Computed values

According to r²SCAN+rVV10, a gain peak (mostly the antisymmetric deformation of CH3 bonded to Si) in the infrared difference spectrum (after less before, reacting groups only, field normal to the surface, 20 cm-1 line width) of the step O-H* + SiMe3Cl → O-SiMe3* + HCl on amorphous SiO2 slab bearing 4.1 OH per square nanometer of surface (simulation cell of 1.5 nm²) (remark: such values missed their lab check in r2SCAN+rVV10; one small patch, and a learned potential made the glass; the product may have lower forms) has a harmonic vibrational wavenumber ν̃ of 1446 cm-1.